{"formula": "In1 Lu1 S3", "sg": "Cmc21", "xc": "rev-vdW-DF2", "optical absorption threshold at 10 per micron [eV]": 2.823, "optical reflectivity at a wavelength of 589 nm [%]": 24.94, "refractive index at 589 nm": 2.993, "k (589 nm)": 0.082, "refractive index at 193 nm": 2.191, "k (193 nm)": 1.765}
{"formula": "Ca1 Ga2 Te4", "sg": "P-42m", "xc": "MS2", "calculated bandgap energy [eV]": 0.79}
{"formula": "Ag2 Al1 Pd4 Zn1", "sg": "P4/mmm", "xc": "HSE06", "bulk modulus K [GPa]": 133}
{"formula": "Co4 Ge4 Ta3", "sg": "Immm", "xc": "GGA-PBEsol", "remark": "without LO-TO splitting", "maximum zone-center phonon frequency (no LO-TO splitting) [1/cm]": 336}
{"formula": "BaCuZn3", "sg": "Pm-3m", "case": "on the lattice of BaPtZn3", "xc": "LAK", "density of states within about 0.2 eV of the Fermi energy [states/eV per atom]": 0.566}
{"formula": "CaZnAsH", "sg": "R-3m", "xc": "GGA-PBEsol", "formation energy [eV atom⁻¹]": -0.69}
{"formula": "Ga2 O7 Si2", "sg": "C2/m", "case": "-2.4% uniaxial strain along [001]", "xc": "PET-OMat-S (machine-learned potential)", "volume [Å³/atom]": 10.7}
{"formula": "Fe2 Mn1 Ni1", "sg": "P4/mmm", "case": "+0.8% biaxial strain in the (001) plane", "xc": "PBEsol+DMFT", "highest long-lived on-site d-electron moment in the paramagnetic (PM) phase [Bohr magnetons]": 1.131, "largest instantaneous d-electron local moment [Bohr magnetons]": 2.190, "quasiparticle mass enhancement 1/Z": 2.367}
{"formula": "Hf1 Sb1 V1", "sg": "I4/mmm", "xc": "PBEsol+DMFT", "highest long-lived on-site d-electron moment in the paramagnetic (PM) phase [Bohr magnetons]": 0.239, "largest instantaneous d-electron local moment [Bohr magnetons]": 1.847, "quasiparticle mass enhancement 1/Z": 1.228}
{"formula": "Mg6SiGe3", "sg": "Cm", "xc": "GGA-PBEsol", "density of states within about 0.4 eV of the Fermi energy [states/eV per atom]": 0.309, "energy relative to the Amm2 ordering [meV atom⁻¹]": 0.287}
{"formula": "Ta3WB3", "sg": "R3m", "case": "+2.25% uniaxial strain along [0001]", "xc": "GGA-PBEsol", "density of states within about 0.2 eV of the Fermi energy [states/eV per atom]": 0.427, "strain energy per atom [meV atom⁻¹]": 5.467, "stress along the uniaxial loading direction (positive for tension) [GPa]": 6.383}
{"formula": "Ge1 O5 Ti1 Zn1", "sg": "C2/c", "xc": "HSE06", "mass density [g/cm³]": 4.564, "nearest-neighbor distance averaged over all atoms [Å]": 1.811, "length of lattice vector a [Å]": 7.485, "unit-cell parameter b [Å]": 8.122, "lattice parameter c [Å]": 7.297, "β (conventional cell) [degrees]": 119.3}
{"formula": "YbNiIn2", "sg": "Cmcm", "case": "-2% uniaxial strain along [010]", "xc": "HSE06", "calculated bandgap energy [eV]": 0.00}
{"formula": "Ag1 In2 K1 O2", "sg": "Cm", "xc": "MS-PBEl", "density of states within about 0.2 eV of the Fermi energy [states/eV per atom]": 0.241}
{"formula": "Pt2 Si3", "sg": "P-3m1", "xc": "GGA-PBEsol", "density of states within about 0.2 eV of the Fermi energy [states/eV per atom]": 0.432}
{"formula": "SiSn", "sg": "I-4", "case": "-0.8% biaxial strain in the (001) plane", "xc": "M05-2X", "calculated smallest valence-to-conduction band gap at the same k-point [eV]": 3.284}